First-principles data

The (001) face of LiAg3O4 (P2/m) (slab: large) was studied in learned potential, on a structure that it relaxed and DFT didn't, where its O adsorption energy from a machine-learned potential (geometry optimized with that potential, not DFT) equals 3.71 eV, its Cl adsorption energy from a machine-learned potential (geometry optimized with that potential, not DFT) equals 0.23 eV and its oxygen adsorption energy minus chlorine adsorption energy from a machine-learning force field (MLFF), on an MLFF-optimised structure not optimised by DFT equals 3.48 eV. The (001) face of FeNi2Te (I4/mmm) (slab: large) was studied in learned potential, on a structure that it relaxed and DFT didn't, where its O adsorption energy from a machine-learned potential (geometry optimized with that potential, not DFT) equals 2.97 eV. The (0001) surface of W4Si8N16F (P-6m2) was studied in learned potential, on a structure that it relaxed and DFT didn't, where its O adsorption energy from a machine-learned potential (geometry optimized with that potential, not DFT) equals 3.16 eV. Within learned potential, on a structure that it relaxed and DFT didn't, the (010) face of Cd15PdTe15 (Pc) is found to have an O adsorption energy from a machine-learned potential (geometry optimized with that potential, not DFT) of 1.90 eV, a S adsorption energy from a machine-learned potential (geometry optimized with that potential, not DFT) of 0.56 eV and an oxygen adsorption energy minus sulfur adsorption energy from a machine-learning force field (MLFF), on an MLFF-optimised structure not optimised by DFT of 1.34 eV. Within learned potential, on a structure that it relaxed and DFT didn't, the (010) face of TaAgAl (P2/m) is found to have an O adsorption energy from a machine-learned potential (geometry optimized with that potential, not DFT) of -2.56 eV.